Calculations on ScTaNbO₆ (P4₂nm) with r²SCAN yield a C11 of 287 GPa, a C12 of 199 GPa, a C13 of 167 GPa, a C33 of 367 GPa, a C44 of 92.8 GPa and a C66 of 209 GPa. Calculations on PmCu₃S₃ (R3̄) with HSE06 (remark: 4f levels left out) yield a calculated minimum direct band gap of 2.32 eV. With r²SCAN, we obtain for LaZrS₃ (Pnma) a La 5d contribution to N(EF) in states per eV per La atom of 0.17, a La 4f contribution to N(EF) in states per eV per La atom of 0.12, a Zr 4d contribution to N(EF) in states per eV per Zr atom of 0.90 and a S 3p contribution to N(EF) in states per eV per S atom of 0.063. Experimentally, RbMnBr3 (P63/mmc) has an ordered moment of 3.6 μB (CsNiCl3 type, for Mn, extrapolated to 0 K, neutron diffraction). Calculations on rubidium manganese tribromide (P6₃/mmc) with HSE06 yield a max abs(m) in Mn atomic spheres of 4.53 Bohr magnetons.